When the loss of one H atom from adsorbed Rh(CH2CHCH2)(CO)2 to the Rh(111) surface, leaving Rh(CH2CHCH)(CO)2* and H*, at a NH precoverage of 6.0 per nm² (1.01 nm² cell) is calculated with rev-vdW-DF2 (remark: the layer rearranges into a higher form than its reference, and a lower one may exist), the dTS(C-H), breaking bond is 1.66 angstrom, the imaginary frequency of the transition state (magnitude, rigid slab) is 566 cm^-1, the q_ads(TS), net Bader charge is -0.41 e and the ZPE difference between transition state and initial state is -0.14 eV. We ran optB88-vdW//rev-vdW-DF2 on the reaction SiHCl* → SiH* + Cl* on Co/Si-terminated CoSi2(110) (remark: the same calculation in rev-vdW-DF2 missed its lab check) and found that its Ea from the adsorbed reactant is 0.37 eV. We ran ωB97M-V/SMD//B3LYP-D4 on the first intermediate in the aqueous cleavage of the Si-Si bond of SiH(SiH3)F-SiH3 (a cluster model of silicon) by water (helped by H3PO4) (3 further explicit waters, etchant at 1 mol/L, associative path; at this point: adduct) and found that its Wiberg bond order between the central Si and the leaving Si is 0.81, its intrinsic atomic orbital (IAO) charge on the Si center is 0.90 e, its charge of the departing Si atom in the intrinsic atomic orbital basis is 0.16 e and its Wiberg bond order of the new Si–O bond is 0.62. When the reaction Si-O + H2 → Si-H + H-O of one molecule with one Si-O bond in a-SiO2 with a low mass density (at one 1.61 Å bond picked as typical, with the attacked Si bonded to 4 O, and the leaving O to 2 Si at an angle of 125° to the bond, in the product) is calculated with r2SCAN+rVV10 (remark: the glass is a bond-switching model), the distance between the attacked Si and the leaving O is 3.09 angstrom, the Si–H distance (attacked atom to the molecule's attacking atom) is 1.46 angstrom, the d(H_attacking–H_transferred) is 4.17 angstrom and the O···H distance (leaving atom to transferred atom) is 0.96 angstrom.